{"formula": "Y6Pt2Se3S", "sg": "C2/m", "xc": "r2SCAN", "volume-specific absorption cross-section σ_abs/V of a small sphere in H₂O (400–700 nm) [μm²/μm³]": 13, "volume-specific absorption cross-section σ_abs/V of a small sphere in H₂O (700–1350 nm) [μm²/μm³]": 16}
{"formula": "CaFeRuB2", "sg": "I-4m2", "xc": "r2SCAN", "volume-specific absorption cross-section σ_abs/V of a small sphere in H₂O (400–700 nm) [μm²/μm³]": 14, "volume-specific absorption cross-section σ_abs/V of a small sphere in H₂O (700–1350 nm) [μm²/μm³]": 6.7}
{"formula": "CaLa2RuC4", "sg": "C2/m, monoclinic", "xc": "r2SCAN", "volume-specific absorption cross-section σ_abs/V of a small sphere in H₂O (400–700 nm) [μm²/μm³]": 21, "volume-specific absorption cross-section σ_abs/V of a small sphere in H₂O (700–1350 nm) [μm²/μm³]": 7.0}
{"formula": "VMn3Rh4", "sg": "Pmmm, orthorhombic", "xc": "r2SCAN", "volume-specific absorption cross-section σ_abs/V of a small sphere in H₂O (400–700 nm) [μm²/μm³]": 13, "volume-specific absorption cross-section σ_abs/V of a small sphere in H₂O (700–1350 nm) [μm²/μm³]": 3.3}